Computed values

formula; space group; theory; density of states within about 0.2 eV of the Fermi level [states/eV per atom]
Nb3WC2N2; P3m1; MS-B86bl; 0.232